- calcium rhodium gallium germanide (CaRh3GaGe) [P-6m2], neutral Ga_Ge defect, 36-atom cell: vdW-DF-C09 density of electronic states g(E) within roughly 0.4 eV on either side of the Fermi level 0.498 states/eV per atom